First-principles data

Within MS2, WRu<sub>3</sub>N<sub>4</sub> (space group Pmm2) is found to have a DOS near E<sub>F</sub> (about ±0.2 eV) of 0.578 states/eV per atom.
Mg<sub>3</sub>ZnO<sub>4</sub> (space group P3m1) was studied in BLYP, where its volume equals 13 A^3/atom.
Within DFT-PBEsol, Y<sub>2</sub>Pt<sub>3</sub>PdSi<sub>2</sub> (space group P3m1) is found to have a ΔE<sub>f</sub> of -1.1 eV/atom.
Within r2SCAN+rVV10, ScBr<sub>2</sub>I (space group C2/m) is found to have a volume of 30 A^3/atom.
Within r2SCAN+D3(BJ), ZrSnS<sub>2</sub>Te<sub>2</sub> (space group P3m1) is found to have an elastic stiffness coefficient c<sub>33</sub> of 26.98 GPa, an elastic stiffness coefficient c<sub>44</sub> of 8.97 GPa and a ν<sub>VRH</sub> of 0.280.
Within DFT-PBEsol, ScGaAl (space group P4/nmm) (remark: without LO-TO splitting) is found to have an ω<sub>max</sub>(Γ) of 317 cm^-1.
TaN (space group I41md) (+1.6% biaxial strain in the (001) plane) was studied in HSEsol, where its calculated min. direct gap equals 1.210 eV.
Within PET-OMat-S (machine-learned potential), TaNbAsSb (space group Imm2) is found to have a maximum phonon frequency at Γ (simulation cell) of 258.1 cm^-1.
Within HISS+SOC, MgLaSn (space group P4/nmm) is found to have a calculated bandgap of 0.0 eV.
Within DFT-HSE06, La<sub>2</sub>CuSiAl<sub>6</sub> (space group P4mm) is found to have a calculated bandgap of 0.0 eV.
SrCuAg (space group P-6m2) was studied in rSCAN, where its DOS near E<sub>F</sub> (about ±0.2 eV) equals 0.390 states/eV per atom.
HfGeO4 (space group I41/a) (+2.4% uniaxial strain along [100]) was studied in MN15, where its calculated min. direct gap equals 8.248 eV.